Computed values

CuNiF6 (P21/c) was studied in r2SCAN+U, where its formation energy per atom equals -1.73 eV/atom. Within r2SCAN+D4, I7Cl (P1, triclinic) is found to have a formation energy per atom of -0.04 eV/atom. Within r2SCAN, BaPd (Cmcm, orthorhombic) is found to have a formation energy per atom of -0.58 eV/atom. Within HSEsol, ordered Mg0.5Zn0.5Be2N2 (R3m, rhombohedral) is found to have a formation energy per atom of -0.98 eV/atom. Within PBE, TiVO2 (R-3m, rhombohedral) is found to have a formation energy per atom of -1.93 eV/atom. Within r2SCAN, Gd2Yb5O8 (Cmmm, orthorhombic) is found to have a formation energy per atom of -3.26 eV/atom. KRuO3 (R-3, rhombohedral) was studied in r2SCAN, where its formation energy per atom equals -1.34 eV/atom. TiO(OH) (Pmn21, orthorhombic) was studied in r2SCAN+U, where its formation energy per atom equals -2.39 eV/atom. Within optB86b-vdW, PdSiS3 (C2/m) is found to have a formation energy per atom of -0.56 eV/atom. Within PBE, CsScS2 (R-3m, rhombohedral) is found to have a formation energy per atom of -1.70 eV/atom. Within PBE, ordered Rb0.5Na0.5FeO2 (Ama2, orthorhombic) is found to have a formation energy per atom of -1.46 eV/atom. Within r2SCAN, ordered Mg0.5Zn0.5S (I-42d, tetragonal) is found to have a formation energy per atom of -1.30 eV/atom. Within r2SCAN, beta-LuAlB4 is found to have a formation energy per atom of -0.54 eV/atom. Rh4CuAl3 (I4/mmm, tetragonal) was studied in r2SCAN, where its formation energy per atom equals -0.91 eV/atom. maricite-type AgMnVO4 was studied in r2SCAN+U, where its formation energy per atom equals -1.89 eV/atom. As2S3 (R3c, rhombohedral) was studied in r2SCAN+rVV10, where its formation energy per atom equals -0.15 eV/atom. Measurements on As2S3 (amorphous) find a formation enthalpy of -66.9 kJ/mol (298.15 K). Ba3Er2O6 (C2/m) was studied in HSE06, where its formation energy per atom equals -2.94 eV/atom. Ag7ZrF15 (Cm) was studied in HSE06, where its formation energy per atom equals -1.74 eV/atom. Within r2SCAN+rVV10, LaTeBr (P4/nmm) is found to have a formation energy per atom of -2.05 eV/atom. Within r2SCAN+D4, HfZr2Rh3Bi3 (Imm2, orthorhombic) is found to have a formation energy per atom of -0.80 eV/atom. Fe2MoAl (Fm-3m, cubic) was studied in r2SCAN, where its formation energy per atom equals -0.11 eV/atom. Within PBE, PrScO3 (Pnma, orthorhombic) is found to have a formation energy per atom of -3.43 eV/atom. Within r2SCAN, TiFeAs (Pnma, orthorhombic) is found to have a formation energy per atom of -0.67 eV/atom. Within r2SCAN+rVV10, Cu2MgI4 (I-42m, tetragonal) is found to have a formation energy per atom of -0.58 eV/atom.